First-principles data

Calculations on YLuSc₂O₆ in R3 with SevenNet-0 (machine-learned potential) yield a volume of 13.6 Å³ per atom.
With MACE-MPA-0 (machine-learned potential), we obtain for Cd substituting for Ga (4-fold site) in Ga₂Al₂N₃As in P3m1 (1 in 8) a substitution energy of 1.32 eV.
Calculations on α-ZnP₂ (001) (9.2 Å film) with HSE06@PBE yield an electron affinity of 3.38 eV.
With DFT (r2SCAN), we obtain for Sr₂TiFeO₆ in P4/mmm a density of states within about 0.4 eV of the Fermi level of 0.099 states/eV per atom, a spin polarisation near the Fermi level of 14.65 % and a largest spin moment on one atom of 3.010 μB.
Calculations on a neutral Ti-on-Nb antisite in TiNbO4 in P-421m (24-atom cell) with DFT (r2SCAN) (remark: doubtful) yield a density of states within about 0.4 eV of the Fermi level of 0.350 states/eV per atom and a spin polarisation near the Fermi level of 65.68 %.
Calculations on TaSi₃C₂Ge₂ in P3m1 with DFT-PBEsol yield a theoretical band gap of 0.00 eV.
With DFT-PBE, we obtain for Zr substituting for Ta (site 4 of 4) in Ta₅NbN₆ in Cm (1 in 10) a density of states within about 0.4 eV of the Fermi level of 0.094 states/eV per atom.
Calculations on neutral Li on the Be site in Be₂Li in Fd3̄m (48-atom cell) with SCAN yield a density of states within about 0.4 eV of the Fermi level of 0.253 states/eV per atom.